Task: estimate the r2SCAN+rVV10 result for rock-salt BiSc (Fm-3m).
Answer: G 38 GPa and Young's modulus E 95 GPa

Q: What does PBEsol give for TiAlLaBaO6 (P4bm)?
A: The G is 111 GPa and the Young's modulus E is 278 GPa.

Task: estimate the r²SCAN result for BiCu3Se4 (I-42m).
Answer: G 17 GPa and Young's modulus E 47 GPa

Task: estimate the r2SCAN+rVV10 result for MgAl2Se4 (I-4).
Answer: G 21 GPa and Young's modulus E 55 GPa

Q: What does r2SCAN+rVV10 give for Sn3Te (P4/mmm)?
A: The G is 29 GPa and the Young's modulus E is 74 GPa.

Task: estimate the r²SCAN result for LiZnGa3As4 (P-42m).
Answer: G 47 GPa and Young's modulus E 114 GPa

Q: What does r²SCAN give for TaVO5 (P4/n)?
A: The G is 56 GPa and the Young's modulus E is 125 GPa.

Q: What does r²SCAN give for beta-TaLi3O4?
A: The G is 65 GPa and the Young's modulus E is 161 GPa.

Q: What does r²SCAN give for FeMo12Si3 (Pmmm)?
A: The G is 133 GPa and the Young's modulus E is 341 GPa.

Q: What does r²SCAN give for Fe6CuAlC (F-43m)?
A: The G is 26 GPa and the Young's modulus E is 74 GPa.

Task: estimate the r2SCAN+U result for W2MnKO8 (P-1).
Answer: G 17 GPa and Young's modulus E 45 GPa

Experimentally, Ti2O3 (α-Al2O3 type, R-3c) has a shear modulus of 93.92 GPa (300 K, Hill average of single-crystal constants, ultrasonic pulse).
Q: What does r2SCAN+U give for Th2S3-type Ti2O3 (Pnma)?
A: The G is 137 GPa and the Young's modulus E is 338 GPa.